Simulation summary

Formula	Symmetry	System	Functional	Remark	Result
one Ni atom on free-standing graphene with a trivacancy	-	-	HSE06+rVV10 on r²SCAN+rVV10 geometries	the same calculation in r2SCAN+rVV10 missed its lab check	depth of the deepest binding site below the free-atom energy (positive if bound) 6.13 eV; most favourable site energy, adatom on the perfect sheet taken as zero -5.56 eV
Si	Fd-3m	Si primary knock-on atom (PKA), PKA coordinated by 4 Si, 144-atom supercell, 0 K, recoil direction [-1 -0.32 -0.49], 54° from the direction to a bonded neighbor, impact parameter 0.6 Å with the Si atom 4.5 Å ahead	r²SCAN molecular dynamics	-	maximum kinetic energy of any atom other than the PKA at a recoil energy of 17.2 eV 2.9 eV
slab model of the orthorhombic Pca21 ZrO2 (011) surface (free-standing, 7 cation layers)	-	bulk polarization along c, pristine surfaces	r²SCAN+rVV10	this method missed its lab check; it may have no barrier to the lower form; only metastable	Δd_1,2/d_bulk (cation layers counted from the positive-polarization face) -24.3 %; Δd_2,3/d_bulk (cation layers counted from the positive-polarization face) 14.1 %; Δd_3,4/d_bulk (cation layers counted from the positive-polarization face) -1.9 %; Δd_4,5/d_bulk (cation layers counted from the positive-polarization face) -1.9 %; Δd_5,6/d_bulk (cation layers counted from the positive-polarization face) 9.1 %; Δd_6,7/d_bulk (cation layers counted from the positive-polarization face) -15.8 %
gas-phase reaction Cu(acac)(OH2) → Cu(acac) + H2O	-	acac: acetylacetonato	CCSD(T)//PBE0-D3(BJ)	-	bond dissociation enthalpy, ΔH_298 70.0 kJ/mol
gaseous IrCp(C2Me2)⁻	-	doublet, anion of: (2-butyne)(cyclopentadienyl)iridium	ωB97X-D3(BJ)	-	smallest iridium–carbon internuclear separation (central atom to ligand) 1.987 angstrom; max. central atom-ligand distance d(Ir-C) 2.317 angstrom; C2Me2-Ir-Cp angle 180 degrees
Ge-alloyed polar Pca2₁ Hf0.5Zr0.5O2 with Ge on 6.25% of cation sites	-	+2% biaxially strained (111) film, disorder represented by a single Hf15Zr15Ge2O64 SQS, concerted polarization flip, polar and spacer layers exchanging roles	r2SCAN meta-GGA	the same calculation in r2SCAN+rVV10 missed its lab check; another path to the same state is lower; real films switch at far lower fields	intrinsic switching field from the maximum slope of the energy path, forward 5.1 MV/cm; intrinsic coercive field from the maximum slope of the switching path, backward 5.1 MV/cm
α-Al2O3(0001) (hydroxylated, bridging OH: 15.3 nm⁻²)	-	band of the umbrella of CH3 bonded to Si (3 modes per cell) at the reacting site after the step O-H* + SiMe3Cl → O-SiMe3* + HCl, A_cell = 1.4 nm²	DFT (PBEsol)	not checked against measurements; the product may have lower forms	infrared intensity I⊥ (per cell, field perpendicular to the surface plane) 35 km/mol
polar orthorhombic Hf0.5Zr0.5O2 (space group 29) with cation-site Mg at 3.12% and compensating O vacancies on 1.56% of the O sublattice	-	ε = +2% (biaxial), (111) film, Zr16Hf15MgO63 SQS supercell, uniform P reversal along the tetragonal-mediated path	r²SCAN+rVV10	this method missed its lab check; real films switch at far lower fields	intrinsic switching field from the maximum slope of the energy path, forward 9.5 MV/cm; intrinsic coercive field from the maximum slope of the switching path, backward 5.7 MV/cm
phosphosilicate glass with one P to eight Si (modelled as Si32P4O74)	-	one NH3 molecule, at one cell's lowest site, centred 2.05 Å from the nearest atom of the undisturbed glass, closest contact N to Si 1.99 Å	r²SCAN+rVV10	not checked against measurements; the glass is a bond-switching model	gas insertion energy E_ins (w.r.t. the free gas, negative for binding) -0.75 eV; ΔZPE of dissolution 0.17 eV
gas-phase reaction C6H5NH2 + Si(OCH3)(OSiH3)3 → Si(OH)(OSiH3)3 + C6H5NHCH3	-	second reactant: a molecular model of a methoxy group; surface modeled: silica	transition-state theory with Eckart tunneling on ωB97M-V//ωB97X-D3(BJ)	not checked against measurements	log10 of the high-pressure-limit rate constant (cm³ molecule⁻¹ s⁻¹) at 100 °C -55.0; log10 of the high-pressure-limit rate constant (cm³ molecule⁻¹ s⁻¹) at 200 °C -46.9; log10 of the high-pressure-limit rate constant (cm³ molecule⁻¹ s⁻¹) at 300 °C -41.6; log10 of the high-pressure-limit rate constant (cm³ molecule⁻¹ s⁻¹) at 400 °C -37.8
2H-Se2W	-	Cl-vacancy pair (ClSe–VSe), 2H structure, lattice parameters fixed at measured values, net charge -1	r2SCAN meta-GGA	-	mean Bader charge on 2 W atoms at 1.7 Å from the defect centre 0.93 e; q_Bader(W) for one atom 1.8 Å from the defect center 0.91 e; mean Bader charge on 2 Se atoms at 3.5 Å from the defect centre -0.58 e; mean Bader charge on 4 Se atoms at 3.6 Å from the defect centre -0.56 e; mean Bader charge on 6 Se atoms at 3.7 Å from the defect centre -0.55 e; q_Bader(W) for one atom 3.8 Å from the defect center 1.04 e
second intermediate in the aqueous cleavage of the Si-N bond of Si(NHSiH3)3-NH2 (a cluster model of silicon nitride) by HO2⁻ (keeping its O-O bond)	-	3 further explicit waters, etchant at 1 mol/L, associative path; at this point: adduct	ωB97M-V/SMD//B3LYP-D4	-	Wiberg bond index of the Si–N bond to the leaving group 0.40; intrinsic atomic orbital partial charge on the central silicon atom 1.71 e; charge of the departing N atom in the intrinsic atomic orbital basis -0.77 e; Wiberg bond order of the new Si–O bond 0.55
decomposition of surface-bound CH3N(CH3)CHO to surface-bound CH3N(CH3)CO and hydrogen adatom on Cu(111)	-	-	r²SCAN+rVV10//rev-vdW-DF2	not checked against measurements	ΔE of reaction with adsorbates at infinite separation 0.22 eV
electron-induced cleavage of a free GeH(SiH3) molecule into neutral GeH, the SiH3⁺ fragment ion and 2 outgoing electrons	-	-	ωB97M-V//ωB97X-D3(BJ)	not checked against measurements	thermochemical threshold Eth(0 K) 10.40 eV
Cl⁻ production by DEA to gas-phase PbCl3 with PbCl2 as the neutral fragment	-	-	PBE0-D3(BJ)//ωB97X-D3(BJ)	not checked against measurements	thermochemical threshold Eth(0 K) -2.34 eV
gaseous pyrazole	-	-	ωB97X-D3(BJ)	-	Hirshfeld q_min(CH) -0.05 e; Hirshfeld charge of the most positive CH group 0.05 e; stockholder (Hirshfeld) charge on the N atom that carries no H -0.18 e; NH group charge (Hirshfeld) 0.14 e
the gas-phase ion-pair formation e⁻ + MoF6 → MoF5⁺ + F⁻ + e⁻	-	-	B2GP-PLYP-D3(BJ)//ωB97X-D3(BJ)	not checked against measurements	thermochemical threshold Eth(0 K) 10.38 eV
Ge(100)-(2×1), with one OH and one H on each dimer, and every OH on the same side of the row	-	band of the antisymmetric C-H stretch of CH3 bonded to N (the higher in wavenumber of 2 such; 3 modes per cell) at the reacting site after the step O-H* + Hf(NMe2)4 → O-Hf(NMe2)3* + HNMe2, 1.3 nm² cell	rev-vdW-DF2	not checked against measurements; the product may have lower forms	infrared intensity I⊥ (per cell, field perpendicular to the surface plane) 2.8 km/mol
a-InGaZnO (In:Ga:Zn = 2:1:1)	-	O atom (bonded to 2 In and 1 Ga; 2.76 Å from the defect) at interstitial H (charge -1; as H on metal; nearest metals Zn at 1.7 Å, In at 2.0 Å, Ga at 2.7 Å, In at 3.2 Å and In at 3.3 Å)	r2SCAN meta-GGA	not checked against measurements; a learned potential made the glass; usually not the lowest form at this charge; without the cell's charged background, about 0.2 eV higher per unit of positive charge; with the core hole its sign may differ	ΔEB(O 1s, initial state) with respect to the pristine-film O average -0.07 eV; initial-state ΔBE(O 1s) vs. the same atom without the defect -0.04 eV
O vacancy with added NH near the interface of amorphous Al2O3 on amorphous InGaZnO4	-	z = 0.4 Å into amorphous Al2O3, with z = 0 at interface 2	HSE06 hybrid DFT	one site in one model; a metastable level; the passivant doesn't stay bonded at the defect; this method missed its lab check	(+2/+1) charge transition level above the VBM of amorphous InGaZnO4 1.62 eV; (+1/0) charge transition level above the VBM of amorphous InGaZnO4 1.31 eV
Ru2 cluster on W(110)	-	lowest-energy geometry found, no chemical reaction with the support	DFT (PBEsol)	the same calculation in r2SCAN+rVV10 missed its lab check	cluster binding energy per atom vs. separated adatoms on the surface (positive = bound) -0.03 eV; E_(N−1) + E1 − EN (adsorbed clusters and isolated adatom) -0.06 eV; energy per atom above the bulk-metal reference 0.27 eV; E_bind per atom, free-atom reference (positive = stable) 7.50 eV
3C-CSi	F-43m	Cl incorporated on the C sublattice (ClC), 3C polytype, charge +2, spin 1/2, about Td symmetry, nucleus: Cl with 4 Si at 2.30 to 2.31 Å, part of the defect, 2.3 Å from the atom with the most spin	PBEsol on HSE06 geometries	the cell is far too small for this state	CQ(³⁵Cl) 0.00 MHz; local spin population from Voronoi analysis 0.011 electrons
NTi	Fm-3m	freestanding 0.21-nm-thick (100)-oriented thin film, 1 ML thick	PBEsol on rescaled r²SCAN geometries	not checked against measurements	formation energy per atom relative to the parent bulk crystal at 0 K 1.177 eV atom⁻¹; effective surface energy γ_eff at 0 K (excess energy per nominal area) 2.13 J m⁻²
HfO2(-111) (monoclinic, hydroxylated, terminal OH 2.3/nm², bridging OH 2.3/nm²)	-	tetrakis(dimethylamido)hafnium adsorbed, slab cell with a surface area of 1.31 nm²	ωB97M-V//r²SCAN+rVV10	not checked against measurements	molecular E_ads, negative for exothermic adsorption -3.34 eV